First-principles data

With r²SCAN, we obtain for Hf₂SrBaO₆ (#123) (+1.6% isotropic strain within the (001) plane) a computed band gap of 4.11 eV.
Calculations on VCaSrO₄ (#107) with PBE yield a magnetic moment of 0.12 μB per atom.
Calculations on ZnAgH₂ (#123) with SCAN yield a volume of 11.3 Å³ per atom.
Calculations on ordered Zr₀.₂₅Ti₀.₇₅Si (#25) with PBE yield a lattice constant a of 3.684 Å, a lattice constant b of 7.496 Å, a lattice constant c of 4.573 Å, a density of 4.565 g/cm³ and a mean distance to the nearest neighbour of 2.622 Å.